First-principles data

## SnLa4Te3 (I4/mmm, No. 139), (110) facet
the study of adsorption in HSE06+D4 (starting from r²SCAN+rVV10's structures) results
adsorption energy of H by HSE06+D4: -0.98 eV

## strontium pyroantimonate (Imma, No. 74), (100) facet
the study of adsorption in HSE06+D4 (starting from r²SCAN's structures) results
adsorption energy of H by HSE06+D4: -3.956 eV

## Ga2Zr2Mg (P4/mbm, No. 127), (310) facet
the study of adsorption in HSE06+D4 (starting from r²SCAN's structures) results
adsorption energy of H by HSE06+D4: -1.44 eV
adsorption energy of N by HSE06+D4: -3.18 eV
adsorption energy of H less that of N by HSE06+D4: 1.74 eV

## Nb3B4 (Immm, No. 71), (001) facet
the study of adsorption in HSE06+D4 (starting from r²SCAN's structures) results
adsorption energy of H by HSE06+D4: -1.12 eV

## Zr2GeN (P63/mmc, No. 194), (10-10) facet
the study of adsorption in HSE06+D4 (starting from r²SCAN's structures) results
adsorption energy of H by HSE06+D4: -0.29 eV

## AlB2-type tantalum diboride, (0001) facet
the study of adsorption in HSE06+D4 (starting from r²SCAN's structures) results
adsorption energy of H by HSE06+D4: -1.208 eV

## Cu4LaCa (Immm, No. 71), (011) facet
the study of adsorption in HSE06+D4 (starting from r²SCAN's structures) results
adsorption energy of H by HSE06+D4: -0.81 eV

## Ca4As2Se (I-42d, No. 122), (100) facet
the study of adsorption in HSE06+D4 (starting from r²SCAN's structures) results
remark: at this coverage
adsorption energy of H by HSE06+D4: 0.85 eV